First-principles data

Calculations on In4AlP5 [R3m] with DFT-PBE yield an electron effective mass of 0.07 m_0.
Calculations on GaInO6Zn3 [R3m, no. 160] (at 10 GPa) with DFT-PBE yield an atomic volume of 11.5 Å³/atom.